Simulation summary

| crystal | space group | method | bulk modulus [GPa] |
|---|---|---|---|
| CdAg2GeTe4 | I-4 | r2SCAN+rVV10 | 46 |
| VZrSi | P4/nmm | DFT (r2SCAN) | 153 |
| Ta3BiO9 | P2_1/m | DFT (r2SCAN) | 120 |
| BeLa2BaO5 | P2_1/c | DFT (r2SCAN) | 121 |
| InNa3S3 | C2/c | DFT (r2SCAN) | 28 |
| CdCu2GeTe2Se2 | Fmm2 | r2SCAN+rVV10 | 60 |
| InMg2CuSe4 | Pmn2_1 | DFT (r2SCAN) | 54 |
| ZrIn | P4/mmm | DFT (r2SCAN) | 101 |